compound & system & functional & remark & result \\
\hline
RuO(cymene) adsorbed on Ru(0001) & cymene: p-cymene & r2SCAN+rVV10//rev-vdW-DF2 & the same calculation in rev-vdW-DF2 missed its lab check & energy of formation from Ru(s), CH$_4$(g), H$_2$O(g) and H$_2$(g) 8.24 eV \\
interstitial O in amorphous In-Ga oxide (In:Ga = 2:1) & at a site where it rests at charge 0 as a peroxide ion, with O bonded to In at 2.15 Å, In at 2.15 Å, and O bonded to Ga at 1.93 Å, In at 2.30 Å, Fermi level at the conduction band minimum, against ½O2 & DD-PBE0 & a learned potential made the glass; not checked against measurements, and a related check on crystals missed; one site in one model & charged-state formation energy (q = 0) 1.17 eV; charged-state formation energy (q = -2) -0.53 eV \\
N_O in a-InGaZnO$_4$ & at an O site originally bonded to Ga at 1.88 Å, Zn at 2.06 Å, Ga at 2.15 Å, In at 2.18 Å, Fermi level at the conduction band minimum, against ½N2 and ½O2 & HISS & a learned potential made the glass; not checked against measurements, and a related check on crystals missed; one site in one model; may include the glass's own relaxation; includes a lasting rearrangement of the glass & charged-state formation energy (q = +1) 6.25 eV \\
CHCHCCCHCHC adsorbed on Ir(211) & - & RPBE//rev-vdW-DF2 & the same calculation in rev-vdW-DF2 missed its lab check & formation energy relative to CH$_4$(g) and H$_2$(g) 9.14 eV \\
adsorbed CH$_2$C(O)CHN(CH$_2$)CH$_2$O on Cu(111) & - & rev-vdW-DF2 & this method missed its lab check & E$_{form}$ using CH$_4$, H$_2$O, NH$_3$ and H$_2$ gases as references 7.18 eV \\
SiH3 adsorbed on Ni/Si-terminated NiSi(010) (axes b < a < c) & - & rev-vdW-DF2 & this method missed its lab check; a pose with a barely broken bond is lower; some starts fell apart, so it may be short-lived & formation energy relative to SiH$_4$(g) and H$_2$(g) -0.88 eV \\
Mo(CO)₂ adsorbed on the Mo(321) surface & - & optB88-vdW//rev-vdW-DF2 & the same calculation in rev-vdW-DF2 missed its lab check & energy of formation from Mo(s), CH$_4$(g), H$_2$O(g) and H$_2$(g) 1.07 eV \\
CH$_3$C(N)NCH(CH)CH$_2$ on the Al/Co-terminated (110) surface of CoAl & - & optB88-vdW//rev-vdW-DF2 & the same calculation in rev-vdW-DF2 missed its lab check & E$_{form}$ (ref. CH$_4$(g), NH$_3$(g), H$_2$(g)) 4.78 eV \\